First-principles data

Calculations on randomly distributed Al vacancies in cubic intermetallic Zr₃Al (Pm3̄m) (Al-site fraction 23%, overall site fraction 5.8/100) with DFT-PBEsol yield a typical nearest-neighbour Al–Al separation of 4.31 angstrom, a typical interatomic distance from aluminum to the closest zirconium atom of 3.02 angstrom and a typical nearest-neighbour Zr–Zr separation of 3.03 angstrom.